Task: estimate the DFT (LDA) result for a GaCdAsS(11-20) slab (space group #160) (4.0 Å thick film) (remark: doubtful: it includes the strain energy of another functional's geometry).
Answer: specific surface energy 0.59 J/m2

Q: What does DFT (r2SCAN) give for a Ti3Nb2C5(100) slab (space group #12) (8.9 Å thick film)?
A: The specific surface energy is 3.87 J/m2.

Q: What does hybrid DFT (HSE06) give for a Mo3Ta(101) slab (space group #129) (9.2 Å thick film) (remark: doubtful: it includes the strain energy of another functional's geometry)?
A: The specific surface energy is 3.74 J/m2.

Q: What does DFT (PBEsol) give for an Ir2Ba(001) slab (space group #212) (8.4 Å thick film)?
A: The specific surface energy is 1.46 J/m2.

Task: estimate the DFT (r2SCAN) result for an AuFeSr2O6(11-20) slab (space group #148) (11.2 Å thick film) (remark: not the ground state).
Answer: specific surface energy 0.79 J/m2

Q: What does DFT (PBEsol) give for an AlRhFeHf(110) slab (space group #216) (4.3 Å thick film)?
A: The specific surface energy is 2.22 J/m2.

Task: estimate the rSCAN result for the (110) surface of Rb2PdH2 (space group I4/mmm) (9.0 Å film) (remark: doubtful: it includes the strain energy of another functional's geometry).
Answer: specific surface energy 0.20 J/m2

Task: estimate the DFT (LDA) result for the (110) surface of B2 ScIr (space group Pm-3m) (9.0 Å film) (remark: doubtful: it includes the strain energy of another functional's geometry).
Answer: specific surface energy 2.30 J/m2

Q: What does DFT (r2SCAN) give for a cadmium sulfide(010) slab (space group #59) (6.4 Å thick film)?
A: The specific surface energy is 0.33 J/m2.

Q: What does DFT (PBEsol) give for a Nb2HfN(100) slab (space group #129) (6.5 Å thick film)?
A: The specific surface energy is 2.65 J/m2.

Task: estimate the r2SCAN+SOC result for an AlZnLa(100) slab (space group #62) (11.5 Å thick film) (remark: doubtful: it includes the strain energy of another functional's geometry).
Answer: specific surface energy 1.27 J/m2

Q: What does DFT (r2SCAN) give for a W4Ta3(101) slab (space group #139) (9.5 Å thick film)?
A: The specific surface energy is 3.79 J/m2.